First-principles data

Formula, System, Theory, Remark, Bond dissociation energy at 0 K [eV]
gas-phase dissociation Ta(NtBu)(OH) → Ta(OH) + NtBu, -, ωB97M-V//ωB97X-D3(BJ), not checked against measurements; spin-contaminated, 5.96
CF₃OCHF₂ → CF₃O + CHF₂ (gas phase), parent molecule: difluoromethyl trifluoromethyl ether, CCSD(T)//ωB97X-D3(BJ), not checked against measurements, 4.55
Ag + OH dissociation channel of the isolated Ag(OH) molecule, -, r2SCAN-D4//ωB97X-D3(BJ), not checked against measurements, 2.32
dissociation of InCl₂(OCH₂CF₃) into InCl(OCH₂CF₃) and Cl in the gas phase, -, r2SCAN-D4//ωB97X-D3(BJ), not checked against measurements, 3.68
gas-phase dissociation Al(iPr) → Al + iPr, -, r2SCAN-D4//ωB97X-D3(BJ), not checked against measurements, 2.26
gas-phase dissociation SiH2(NMe2) → SiH2 + NMe2, -, CCSD(T)//ωB97X-D3(BJ), not checked against measurements, 2.97
gas-phase dissociation Ta(NtBu)Cl → Ta(NtBu) + Cl, -, r2SCAN-D4//ωB97X-D3(BJ), not checked against measurements, 4.82
dissociation of FeF₂(CO)₄ into FeF(CO)₄ and F in the gas phase, -, PBE0-D3(BJ)//ωB97X-D3(BJ), not checked against measurements; the double hybrid and the other functionals disagree; a ground state's spin is unsure, 3.09
gas-phase dissociation ZrEtCl3 → ZrEtCl2 + Cl, -, ωB97M-V//ωB97X-D3(BJ), not checked against measurements, 5.07
the gas-phase dissociation CoCl2(SMe2) → CoCl2 + Me2S, -, PBE0-D3(BJ)//ωB97X-D3(BJ), not checked against measurements, 1.06
the gas-phase dissociation SeH(CF3) → SeH + CF3, -, PBE0-D3(BJ)//ωB97X-D3(BJ), not checked against measurements, 2.64
gas-phase dissociation Zn(OEt)2 → Zn(OEt) + OEt, -, B2GP-PLYP-D3(BJ)//ωB97X-D3(BJ), not checked against measurements; a structure keeps a stray imaginary mode, 3.57